- an adlayer of atomic H on Al/Cu-terminated η2-CuAl(001) (axes b < c < a), 1.23 nm² cell: RPBE//rev-vdW-DF2 (remark: not checked against measurements; the surface itself rearranges; at best metastable in rev-vdW-DF2; may be far too high, as forms that rebuild the surface were set aside) E_form per adsorbate (mean, 23.5 nm⁻², H2(g) reference) 0.24 eV